1. Pd2Ga in P-1: optPBE-vdW density of states N(E) averaged over approximately EF ± 0.4 eV 0.312 states/eV per atom
2. monoclinic SrAl₄O₇ (strontium dialuminate) in No. 15, hafnium incorporated on the strontium sublattice (Hf_Sr), 1 in 4: TM (remark: doubtful: the moment doesn't fit the electron count, so bands are partly filled on this k-mesh) net spin magnetization integrated over the cell 0.889 μB, largest local spin magnetic moment μ_spin 0.605 μB
3. tetragonal AlCu₆Ni in No. 123: DFT-PBEsol density of states N(E) averaged over approximately EF ± 0.4 eV 0.379 states/eV per atom
4. V2S in P4/nmm: PBEsol+DMFT largest persistent d-electron local moment in the paramagnet 0.214 μB, largest instantaneous d-shell magnetic moment 1.860 μB
5. trigonal AgPt₈(0001) surface in No. 162, 6.8 Å film: MS1 density of states N(E) averaged over approximately EF ± 0.2 eV 2.139 states/eV per atom
6. trigonal La₁₀Ge₃As₃ in No. 157, neutral interstitial hydrogen (Hᵢ), 48-atom cell, from the pure elements: PET-OMAD-S (machine-learned potential) defect formation energy -0.9 eV
7. monoclinic ordered GaP₀.₅Sb₀.₅(010) surface in No. 8, 10.2 Å film: DFT-r2SCAN surface energy per unit area 0.6 J/m2
8. tetragonal BiAg₅Mg₄ in No. 123: DFT-HSE06 calculated VBM–CBM gap 0.0 eV
9. Mo5B2P in Fmmm: r2SCAN+SOC density of states N(E) averaged over approximately EF ± 0.4 eV 0.613 states/eV per atom
10. tetragonal GaIn₂As₂Sb(100) surface in No. 119, 6.4 Å film: HSEsol CBM depth below vacuum 4.5 eV
11. tetragonal SnInRh₂(100) surface in No. 139, 6.5 Å film: rev-vdW-DF2 vacuum work function 4.7 eV
12. filled β-Mn-type Pd₂Mo₃N(001) surface, 8.5 Å film: HSE03 calculated VBM–CBM gap 0.0 eV